Calculated properties

Compound  Space group  Functional  Calculated band gap [eV]
Cd5ZnTe6  P31m  HSE  1.6